{"formula": "monoclinic Ga2Se3", "case": "C incorporated on the Ga sublattice (site 2 of 2), 1 of 12 replaced", "xc": "r2SCAN", "substitutional energy [eV]": 5.14}
{"formula": "triclinic Ag1 Au1 In2 Mg2 Te6", "sg": "No. 1", "xc": "PBEsol", "E_mix (ref. MgAgInTe3 and MgAuInTe3, both Cm) [meV atom⁻¹]": 0.748}
{"formula": "Zr2Ti3RuN6", "sg": "C2/m", "case": "(010) surface, 13.8 Å film", "xc": "HSE06", "remark": "doubtful: it includes the strain energy of another functional's geometry", "surface energy per unit area [J m-2]": 2.57}
{"formula": "Mo1 W2", "case": "(101) thin film, thickness ≈ 12 Å, indexed as {310} in the underlying cubic cell, Ta substituted for the outermost W", "xc": "PBEsol", "electronic DOS in a window of about ±0.2 eV centered on the Fermi energy [states/eV per atom]": 0.617}
{"formula": "tetragonal Hf1 N5 Y4 (110)", "sg": "No. 87", "case": "5.3-Å-thick slab", "xc": "HSE06", "electronic DOS in a window of about ±0.2 eV centered on the Fermi energy [states/eV per atom]": 0.230}
{"formula": "trigonal N2 Sc3", "sg": "No. 164", "xc": "optB88-vdW", "electronic DOS in a window of about ±0.4 eV centered on the Fermi energy [states/eV per atom]": 0.376}
{"formula": "tetragonal N2 Na1 Ta1", "sg": "No. 122", "xc": "HSE06", "mean atomic volume [Å^3/atom]": 15.7}
{"formula": "monoclinic Bi2 O7 Ti2 (110)", "sg": "No. 12", "case": "16.7-Å-thick slab", "experiment": "bulk Bi2 O7 Ti2 (Fd-3m): band gap = 2.9 eV (powder)", "xc": "r2SCAN+D3(BJ)", "calculated VBM–CBM gap [eV]": 2.89}
{"formula": "orthorhombic Ca2 Cl5 Rb1 (100)", "sg": "No. 71", "case": "4.2-Å-thick slab", "xc": "BLYP+D3(BJ)", "calculated direct gap Eg,dir [eV]": 5.168}
{"formula": "trigonal As1 Ga2 In1 Sb2", "sg": "No. 156", "case": "Sn incorporated on the Sb sublattice (next to 1 Ga and 3 In), 1 of 8 replaced", "xc": "r2SCAN", "substitutional energy [eV]": 0.66}
{"formula": "hexagonal In3 Ir2 Mg3 Rh1", "sg": "No. 189", "xc": "HSE12", "electronic DOS in a window of about ±0.4 eV centered on the Fermi energy [states/eV per atom]": 0.286}
{"formula": "orthorhombic Ta1 Ti1 W4", "sg": "No. 65", "xc": "EAM (force field)", "remark": "without LO-TO splitting", "top zone-centre optical mode [1/cm]": 273}